DFT results

1. InNa3Cl6 in R-3: DFT (PBEsol) density 2.632 g/cm³, mean distance to the nearest neighbour 2.594 Å, lattice constant a 7.007 Å, lattice constant c 17.65 Å, mean distance from the In site to its 6 nearest neighbours 2.521 Å
2. AuPt5 in P4/mmm: revTPSS density of states within about 0.2 eV of the Fermi level 1.461 states/eV per atom
3. Pt2FeGe in Fm-3m: DFT (PBEsol) net magnetic moment 0.79 μB per atom
4. Cs2PtI6 in Fm-3m, +1.5% biaxial strain in the (111) plane: DFT (PBEsol) mean electron effective mass 0.35 electron masses
5. C10H8Br2F2Sb2Pt in P-1, +2% biaxial strain parallel to (100): r2SCAN+D3(BJ) volume 13.9 Å³ per atom
6. Zn2Rh4TiGe in P4/mmm, +2% biaxial strain parallel to (001): r2SCAN+SOC density of states within about 0.2 eV of the Fermi level 0.320 states/eV per atom
7. Hf3S2SeTe3 in R3: rev-vdW-DF2 volume 26.5 Å³ per atom
8. Nb3S5Se in P3m1, in the Re3S5Se lattice: r2SCAN+rVV10 density of states within about 0.2 eV of the Fermi level 0.864 states/eV per atom